Simulation summary

SCAN0 run on ordered MgGa₁.₅Al₀.₅O₄ in R3m, #160, neutral Mg on the Ga site, 28-atom cell finished: theoretical widest gap near the Fermi level = 4.090 eV, net spin moment of the cell = 1 μB, largest spin moment on one atom = 0.391 μB